SnTi$_2$PbO$_6$ [Amm2, #38], -1.5% [100] uniaxial strain
functional: DFT (PBEsol)
remark: doubtful
directionally averaged hole effective mass (harmonic mean): 0.530 mₑ

LuI3 [P63/m]
functional: r²SCAN+D3(BJ)
directionally averaged hole effective mass (harmonic mean): 0.477 mₑ

C$_{16}$H$_{12}$Se$_2$ [P2$_1$, #4]
functional: r²SCAN+D3(BJ)
remark: doubtful
directionally averaged hole effective mass (harmonic mean): 3.684 mₑ

HfNaK$_2$OF$_5$ [I4mm, #107]
functional: DFT (PBEsol)
directionally averaged hole effective mass (harmonic mean): 3.705 mₑ

ordered Al$_{0.5}$Ga$_{0.5}$Te [Cm, #8], (001) biaxial strain, ε$_∥$ = +3%, ε$_⊥$ = 0
functional: GLLB-SC
directionally averaged hole effective mass (harmonic mean): 0.416 mₑ

SnCaBr$_4$ [C2/m, #12]
functional: rev-vdW-DF2
directionally averaged hole effective mass (harmonic mean): 0.713 mₑ
polycrystalline shear modulus in the Voigt-Reuss-Hill approximation: 8.23 GPa
Hill Young's modulus E$_H$: 21.06 GPa
ν$_{VRH}$: 0.279

Ga$_2$STe$_2$ [C2/m, #12], [001]–[010] shear strain: +3.6%
functional: rev-vdW-DF2
directionally averaged hole effective mass (harmonic mean): 0.356 mₑ
strain energy E$_s$: 0.882 meV/atom
shearing stress (τ): 0.250 GPa

BaAl2Mn2O8 [P-3]
functional: r2SCAN meta-GGA
remark: doubtful
directionally averaged hole effective mass (harmonic mean): 2.281 mₑ

AuCl$_3$ (gold(III) chloride) [P2$_1$/c, #14]
functional: r²SCAN+D3(BJ)
remark: doubtful
directionally averaged hole effective mass (harmonic mean): 2.162 mₑ

SnMgLi$_2$S$_4$ [I-4, #82]
functional: r2SCAN meta-GGA
directionally averaged hole effective mass (harmonic mean): 0.851 mₑ

CdSiP2 [I-42d], -0.8% uniaxial strain along [110]
functional: r2SCAN meta-GGA
directionally averaged hole effective mass (harmonic mean): 0.298 mₑ
strain energy E$_s$: 0.455 meV/atom
applied uniaxial stress (σ > 0 for tension): -0.866 GPa
measured: unstrained CdSiP2 (chalcopyrite, I-42d): hole mass 0.7 m_e

rhodochrosite (manganese carbonate), +1% [0001] uniaxial strain
functional: r2SCAN meta-GGA
remark: doubtful
directionally averaged hole effective mass (harmonic mean): 3.602 mₑ

C$_{11}$H$_{12}$FIN$_4$O$_3$ [P1, #1], under 0.5 GPa
functional: vdW-DF3-opt1
directionally averaged hole effective mass (harmonic mean): 2.219 mₑ

ordered La$_2$S$_{0.5}$Se$_{2.5}$ [Immm, #71]
functional: EV93
remark: doubtful
directionally averaged hole effective mass (harmonic mean): 0.858 mₑ

monoclinic PbSbSe₂I [C2/m]
functional: DFT (PBEsol)
directionally averaged hole effective mass (harmonic mean): 0.520 mₑ

Zn3Se2Te [I-4m2]
functional: DFT (PBEsol)
directionally averaged hole effective mass (harmonic mean): 0.198 mₑ
polycrystalline shear modulus in the Voigt-Reuss-Hill approximation: 26.48 GPa
Hill Young's modulus E$_H$: 69.17 GPa
C11: 102.6 GPa
C12: 28.57 GPa

Ne (neon) [Im-3m, #229], under 2 GPa
functional: LDA+SOC
remark: doubtful
directionally averaged hole effective mass (harmonic mean): 4.207 mₑ

monoclinic TaBiBa$_2$O$_6$
functional: BLYP
remark: doubtful
directionally averaged hole effective mass (harmonic mean): 0.419 mₑ

ordered Ga$_{0.75}$Al$_{0.25}$N [P3m1, #156], +0.8% [0001] uniaxial strain
functional: r2SCAN meta-GGA
directionally averaged hole effective mass (harmonic mean): 0.634 mₑ
strain energy E$_s$: 0.762 meV/atom
applied uniaxial stress (σ > 0 for tension): 2.943 GPa

ordered Ba$_{0.5}$Ca$_{0.5}$Al$_2$Se$_2$Te$_2$ [C222, #21], +1.5% axial strain along [010] at fixed cross-section
functional: DFT (PBEsol)
directionally averaged hole effective mass (harmonic mean): 0.600 mₑ
strain energy E$_s$: 0.862 meV/atom
applied uniaxial stress (σ > 0 for tension): 0.629 GPa

C$_2$MgN$_2$Se$_2$ [P2$_1$/c, #14]
functional: HSE06+D3(BJ)
directionally averaged hole effective mass (harmonic mean): 1.262 mₑ

BiTaO$_4$ (bismuth tantalate) [P-4m2, #115]
functional: DFT (PBEsol)
directionally averaged hole effective mass (harmonic mean): 0.857 mₑ

RaLi$_2$GeSe$_4$ [I-42m, #121], -2.4% axial strain along [100] at fixed cross-section
functional: r2SCAN meta-GGA
directionally averaged hole effective mass (harmonic mean): 0.868 mₑ
strain energy E$_s$: 3.136 meV/atom
applied uniaxial stress (σ > 0 for tension): -1.586 GPa

MgTlSbBr$_6$ [P312, #149], under 0.5 GPa
functional: DFT (PBEsol)
directionally averaged hole effective mass (harmonic mean): 1.650 mₑ

Cd$_2$AgSbSe$_4$ [Cm, #8]
functional: r2SCAN meta-GGA
remark: doubtful
directionally averaged hole effective mass (harmonic mean): 1.924 mₑ

Al$_2$Mg$_2$Te$_5$ [P-3m1, #164]
functional: optB88-vdW
directionally averaged hole effective mass (harmonic mean): 0.575 mₑ

SnHfSr$_2$O$_6$ [Fm-3m, #225], under 10 GPa
functional: r2SCAN meta-GGA
remark: doubtful
directionally averaged hole effective mass (harmonic mean): 1.150 mₑ

LiBa4Nb3O12 [Im-3m]
functional: mBJ
remark: doubtful
directionally averaged hole effective mass (harmonic mean): 2.165 mₑ

CdSrK$_2$Sb$_2$ [P-4m2, #115]
functional: AK13
remark: doubtful
directionally averaged hole effective mass (harmonic mean): 0.815 mₑ

Hg2Cd4S3Se3 [P3m1]
functional: r2SCAN meta-GGA
directionally averaged hole effective mass (harmonic mean): 0.164 mₑ

stibnite antimony trisulfide [Pnma, #62]
functional: rev-vdW-DF2
directionally averaged hole effective mass (harmonic mean): 0.901 mₑ

InO (indium monoxide) [Immm, #71]
functional: DFT (PBEsol)
directionally averaged hole effective mass (harmonic mean): 0.133 mₑ
polycrystalline shear modulus in the Voigt-Reuss-Hill approximation: 24.47 GPa
Hill Young's modulus E$_H$: 67.42 GPa
ν$_{VRH}$: 0.378
longitudinal wave speed c$_L$ in a polycrystal: 4.564 km/s